First-principles data

We ran r2SCAN+D3(BJ) on Mo₂SeTe₃ in Pm, monoclinic (+3% uniaxial strain along [100], other dimensions held) (remark: without LO-TO splitting) and found that its highest Γ-point phonon frequency is 312 1/cm.
We ran r²SCAN on MoHf₃C₄ in Cmmm, orthorhombic and found that its formation energy per atom is -0.84 eV atom⁻¹.
We ran r²SCAN on Mo₂HfC₂N in P3m1, trigonal and found that its electronic DOS in a window of about ±0.2 eV centered on the Fermi energy is 0.306 states/eV per atom, its polarization-averaged intraband plasma energy is 3.457 eV, its in-plane Drude plasma frequency is 4.205 eV, its intraband plasma frequency ωp (E ∥ c) is 0.700 eV, its orientationally averaged ρλ figure of merit is 17.75 10⁻¹⁶ Ω m² and its basal-plane ρλ is 12.02 10⁻¹⁶ Ω m².
When AuV₄C₂P in P6̄m2, hexagonal is calculated with r²SCAN, the crystallographic density Dx is 8.064 g/cm³, the average nearest-neighbour interatomic distance is 2.170 Å, the lattice parameter a is 3.008 Å, the c-axis lattice parameter is 11.98 Å and the average V-site bond length (3 nearest neighbors) is 2.039 Å.
When Al₃NiCoIrZr₃ in P6̄, hexagonal is calculated with WC, the V/N is 16.0 Å3/atom.
When Ga2AlBSb4 in R3m is calculated with GGA-PBEsol, the electronic DOS in a window of about ±0.2 eV centered on the Fermi energy is 0.040 states/eV per atom, the Voigt–Reuss–Hill shear modulus is 33.84 GPa, the E_VRH is 85.29 GPa, the elastic stiffness coefficient c11 is 104.1 GPa, the elastic stiffness coefficient c12 is 35.71 GPa and the elastic stiffness coefficient c13 is 31.49 GPa.
We ran GGA-PBEsol on ZrWTa₂C₄ in Cmmm, orthorhombic and found that its min. optical phonon freq. at Γ (imag. as negative) is 77.56 1/cm.
When Zn₅MgTe₆ in Pmm2, orthorhombic is calculated with HSE, the theoretical smallest direct gap is 2.328 eV.
When Mo₇W in I4/mmm, tetragonal is calculated with EAM (force field), the Voigt–Reuss–Hill shear modulus is 128.1 GPa, the E_VRH is 333.4 GPa, the elastic stiffness coefficient c11 is 447.8 GPa, the elastic stiffness coefficient c12 is 210.7 GPa, the elastic stiffness coefficient c13 is 184.0 GPa and the elastic stiffness coefficient c33 is 468.2 GPa.
We ran r²SCAN on Ti2Nb4NiRu5 in I4/mmm and found that its V/N is 15.1 Å3/atom.
When SnBeBaO₄ in Cm, monoclinic is calculated with GGA-PBEsol, the min. optical phonon freq. at Γ (imag. as negative) is -66.13 1/cm, the average electronic part of the relative permittivity is 3.528 and the orientationally averaged refractive index in the long-wavelength limit is 1.878.
We ran r²SCAN on MgAl2O4 spinel in Fd-3m (-3% biaxial strain in the (110) plane) and found that its E(ε) − E(0) is 23.55 meV/atom and its average in-plane normal stress (+ tensile, − compressive) is -13.22 GPa.
We ran rev-vdW-DF2 on rock-salt InSe in Fm-3m (+3% uniaxial strain along [001]) and found that its V/N is 25.7 Å3/atom.
In experiments on SrP2O6 (phase not stated), the formation enthalpy is -587.5 kcal/mol, or -2.831 eV/atom (derived from vapour pressure data, Knudsen effusion). When SrP₂O₆ in C2/m, monoclinic is calculated with r2SCAN+D3(BJ)-ATM, the formation energy per atom is -2.35 eV atom⁻¹.
When SnMgF₆ in R3̄, rhombohedral is calculated with PET-MAD-S 1.6 (machine-learned potential), the formation energy per atom is -3.19 eV atom⁻¹.
We ran rVV10 on LaCsTe₂ in R3m, rhombohedral and found that its average electron effective mass is 0.61 m_0.